Calculated properties

With DFT-PBEsol, we obtain for Hf₃WO₈ (space group Pmmm, no. 47) (+1% biaxial strain in the (001) plane) a first-shell O bond distance (max.) of 2.633 angstrom and a relative change in the (001) interplanar spacing of -0.957 %.
Calculations on ordered W₀.₇₅Mo₀.₂₅O₃ (space group Pmm2, no. 25) (-1.2% uniaxial strain along [010]) with DFT-PBE yield a first-shell O bond distance (max.) of 1.910 angstrom and a mean ε_trans of 0.469 %.
Calculations on Sb₃O₇F (space group Cmmm, no. 65) (-1% biaxial strain in the (010) plane) with DFT-PBE yield a first-shell O bond distance (max.) of 2.119 angstrom and a relative change in the (010) interplanar spacing of 0.343 %.
Calculations on TaNbO5 (space group Pmc21) (+1.5% biaxial strain in the (010) plane) with DFT-r2SCAN yield a first-shell O bond distance (max.) of 1.931 angstrom.
With DFT-PBEsol, we obtain for Ta2O5 (space group Pmmn) (+1% biaxial strain in the (100) plane) a first-shell O bond distance (max.) of 2.216 angstrom and a relative change in the (100) interplanar spacing of -0.729 %.
With DFT-PBEsol, we obtain for Ta3SbO10 (space group Pmm2) (+2.4% uniaxial strain along [001]) a first-shell O bond distance (max.) of 2.273 angstrom and a mean ε_trans of -0.661 %.
With DFT-PBEsol, we obtain for Si3CO8 (space group C2) (-1.5% biaxial strain in the (001) plane) a first-shell O bond distance (max.) of 1.623 angstrom and a relative change in the (001) interplanar spacing of 0.286 %.
Calculations on InCu₇O₄ (space group P2/m, no. 10) (at 8 GPa) with DFT-PBEsol (remark: doubtful) yield a first-shell O bond distance (max.) of 1.859 angstrom and a (V − V_0)/V_0 of -11.61 %.
With DFT-PBE, we obtain for NbWV₂O₈ (space group P2/m, no. 10) (+0.75% uniaxial strain along [100]) a first-shell O bond distance (max.) of 2.032 angstrom and a mean ε_trans of -0.295 %.
Calculations on Cd₃In₂GeO₈ (space group Cm, no. 8) (-1% uniaxial strain along [100]) with DFT (LDA) yield a first-shell O bond distance (max.) of 2.217 angstrom and a mean ε_trans of 0.399 %.
With DFT-PBE, we obtain for wolframite-type iron tungstate (+1.6% uniaxial strain along [001]) a first-shell O bond distance (max.) of 2.131 angstrom and a mean ε_trans of -0.477 %.
Calculations on TiRuO₄ (space group Cmmm, no. 65) (-1.5% biaxial strain in the (100) plane) with DFT-PBE yield a first-shell O bond distance (max.) of 2.001 angstrom and a relative change in the (100) interplanar spacing of 0.507 %.
Calculations on ordered Mg₀.₂Zn₀.₈O (space group C2/m, no. 12) (+1.5% uniaxial strain along [001]) with DFT-r2SCAN yield a first-shell O bond distance (max.) of 2.150 angstrom and a mean ε_trans of -0.383 %.
Calculations on ordered AlTa₀.₅Nb₀.₅O₄ (space group Cm, no. 8) (+1% uniaxial strain along [100]) with DFT-PBEsol yield a first-shell O bond distance (max.) of 2.000 angstrom and a mean ε_trans of -0.332 %.
With DFT-PBE, we obtain for thortveitite-type Cd2As2O7 (space group C2/m) (+1.5% biaxial strain in the (001) plane) a first-shell O bond distance (max.) of 1.768 angstrom and a relative change in the (001) interplanar spacing of -1.829 %.
Calculations on β-Ga2O3 (space group C2/m) (-1.2% biaxial strain in the (001) plane) with DFT-PBEsol yield a first-shell O bond distance (max.) of 2.059 angstrom and a relative change in the (001) interplanar spacing of 0.837 %.
With DFT-PBEsol, we obtain for sinoite (disilicon dinitride oxide) (-4.5% biaxial strain in the (001) plane) a first-shell O bond distance (max.) of 1.622 angstrom and a relative change in the (001) interplanar spacing of 0.606 %.
With DFT-PBEsol, we obtain for ordered Al₀.₅Ga₁.₅O₃ (space group Cm, no. 8) (+0.75% biaxial strain in the (001) plane) a first-shell O bond distance (max.) of 2.079 angstrom and a relative change in the (001) interplanar spacing of -0.458 %.
Calculations on PdCrO₂ (space group C2/m, no. 12) (-1% biaxial strain in the (001) plane) with DFT-PBEsol yield a first-shell O bond distance (max.) of 2.000 angstrom and a relative change in the (001) interplanar spacing of 0.571 %.
Calculations on Mg₂ZnO₃ (space group Immm, no. 71) (-1% biaxial strain in the (010) plane) with DFT-PBE yield a first-shell O bond distance (max.) of 2.157 angstrom and a relative change in the (010) interplanar spacing of 0.880 %.
With DFT-r2SCAN, we obtain for CuBiO₂ (space group Immm, no. 71) (-2.25% biaxial strain in the (010) plane) a first-shell O bond distance (max.) of 1.804 angstrom and a relative change in the (010) interplanar spacing of 1.188 %.
With DFT-PBEsol, we obtain for InGa2AlO6 (space group Cm) (+3% uniaxial strain along [010]) a first-shell O bond distance (max.) of 2.211 angstrom and a mean ε_trans of -0.816 %.
With DFT-PBE, we obtain for GaAlO₃ (space group Cm, no. 8) (+1% biaxial strain in the (100) plane) a first-shell O bond distance (max.) of 2.132 angstrom and a relative change in the (100) interplanar spacing of -1.114 %.
Calculations on Pb₂OFCl (space group Cmme, no. 67) with DFT-PBE yield a first-shell O bond distance (max.) of 2.341 angstrom.
With DFT-r2SCAN, we obtain for Ba3Ti2SnO9 (space group Cmm2) (+2.4% uniaxial strain along [010]) a first-shell O bond distance (max.) of 2.097 angstrom and a mean ε_trans of -0.624 %.
With DFT-PBEsol, we obtain for orthorhombic perovskite TiFeO₃ (remark: not the ground state) a first-shell O bond distance (max.) of 2.058 angstrom.
Calculations on WMoO6 (space group P21/m) (-1.5% uniaxial strain along [001]) with DFT-PBE yield a first-shell O bond distance (max.) of 1.912 angstrom and a mean ε_trans of 0.389 %.
With DFT-PBEsol, we obtain for ordered Zr₀.₂₅Hf₀.₇₅O₂ (space group C222, no. 21) (+1% biaxial strain in the (010) plane) a first-shell O bond distance (max.) of 2.133 angstrom and a relative change in the (010) interplanar spacing of -1.237 %.
With DFT-PBE, we obtain for ordered Ta₀.₂₅Nb₀.₇₅O₂ (space group C2/m, no. 12) (+2% uniaxial strain along [100]) a first-shell O bond distance (max.) of 2.091 angstrom and a mean ε_trans of -0.803 %.
With DFT-PBEsol, we obtain for potassium tungstate (space group C2/m, no. 12) (at 12 GPa) a first-shell O bond distance (max.) of 1.805 angstrom and a (V − V_0)/V_0 of -22.03 %.
Calculations on high-temperature clinoenstatite (MgSiO3) (space group C2/c) (-1% biaxial strain in the (010) plane) with DFT-PBE yield a first-shell O bond distance (max.) of 1.692 angstrom and a relative change in the (010) interplanar spacing of 0.757 %.
Calculations on Sc₂HfO₅ (space group Cmc2₁, no. 36) (-1.2% uniaxial strain along [100]) with DFT-PBEsol yield a first-shell O bond distance (max.) of 2.282 angstrom and a mean ε_trans of 0.387 %.